First-principles data

MS2 run on InAlP2 in No. 115, uniaxially strained by +0.5% along [110] finished: E_strained − E_unstrained = 0.116 meV/atom, σ (uniaxial, tension positive) = 0.367 GPa